crystal  symmetry  case  method  remark  result
ZnAt2  I-42d  -  hybrid DFT (HSE06)  -  effective mass of electrons 0.23 m0
Zn2HgSnS4  I-42m, #121  biaxially strained by -1% in the (001) plane  DFT (PBEsol)  -  calculated lowest direct bandgap 1.407 eV
In2Si2O7  P21/m  on the lattice of Y2Si2O7  DFT (PBEsol)  doubtful  hole conductivity effective mass (directional harmonic mean) 3.817 m0
Pt4Fe2MoCu  P4/mmm, #123  biaxially strained by -0.75% in the (001) plane  DFT (r2SCAN)  -  calculated electronic band gap 0.00 eV
ScPt5Sb  P4/mmm  -  OFR2  -  cell volume per atom 17.1 A^3/atom
Pb3BeS4  I-42m, #121  -  hybrid DFT (HSE06)  -  calculated lowest direct bandgap 0.872 eV; hole conductivity effective mass (directional harmonic mean) 0.464 m0
Ir2ScHf  Pm-3m, #221  -  DFT (r2SCAN)  -  density of states within about 0.4 eV of the Fermi energy 0.676 states/eV per atom; energy relative to the ordered Fm-3m structure 3.824 meV/atom
Ni4Co4Mn  I4/mmm, #139  -  DFT (LDA)  -  net magnetization 1.19 μB per atom
Cu2CdGeSe2Te2  Fmm2  -  DFT (LDA)  -  density of states within about 0.2 eV of the Fermi energy 0.077 states/eV per atom
Sc4Ga2N3P3  P3m1, #156  -  DFT (r2SCAN)  -  theoretical density 3.499 g/cc; average nearest-neighbour interatomic distance 2.201 Å; lattice parameter a 3.706 Å; lattice parameter c 18.12 Å; mean first-shell distance at the Sc site 2.253 Å
Ge2H6O2S  Cmcm  -2.25% uniaxial strain along [010]  rVV10  -  strain energy 0.468 meV/atom; axial stress under uniaxial loading (tensile positive) -0.490 GPa
AlNbHf2  Cmcm, #63  -  DFT (PBEsol)  -  density of states within about 0.2 eV of the Fermi energy 0.795 states/eV per atom; G_H 51.20 GPa; Young's modulus (Voigt–Reuss–Hill average) 135.7 GPa; polycrystalline Poisson's ratio ν (Hill average) 0.325; aggregate compressional wave velocity V_P 4.332 km/s; transverse acoustic velocity v_T in polycrystalline form 2.205 km/s
Ga2Te2S3  C2/m, #12  -  optB86b-vdW  -  effective mass of electrons 0.45 m0
Ag2CuSiO4  I-4  -  BEEF-vdW  -  density of states within about 0.2 eV of the Fermi energy 0.655 states/eV per atom; spin polarization near the Fermi level -88.89 %; largest atomic spin magnetic moment 0.522 μB
W2CrTaC3  R3m, #160  -  DFT (r2SCAN)  -  density of states within about 0.2 eV of the Fermi energy 0.523 states/eV per atom
TiNb3CN3  R3m  -4.5% biaxial strain in the (10-10) plane  rev-vdW-DF2  -  calculated electronic band gap 0.00 eV